{"compound": "clean Ta(110) surface", "system": "surface Ta atom (bonded to 10 Ta, and to Ge of the adsorbate; 0.1 Å above the adsorbate-free surface's top heavy atom) beside reacted GeH4 (split into GeH (on Ta) and 3 × H (on Ta)), surface concentration Γ = 0.81 nm⁻²", "method": "RPBE ΔSCF on r²SCAN+rVV10 geometries", "remark": "its lab check passed, but had no case like this; other products may be lower", "Ta 4f7/2 binding energy (referenced to the Fermi level, calibrated to one measured line) [eV]": 22.04, "Ta 4f7/2 BE shift from the substrate signal [eV]": 0.47}
{"compound": "TiN(111) with a complete O monolayer at the would-be N positions and 1/3 ML of H bound to O", "system": "Ta atom (bonded to H and 5 Cl) of intact adsorbed TaCl5, surface concentration Γ = 1.08 nm⁻²", "method": "RPBE ΔSCF on r²SCAN+rVV10 geometries", "remark": "its lab check passed, but had no case like this; an idealized termination; its calibration, in a metal, may not carry over; a bond of the surface opens; less sure for a transition metal in a compound", "Ta 4f7/2 binding energy (referenced to the Fermi level, calibrated to one measured line) [eV]": 25.01}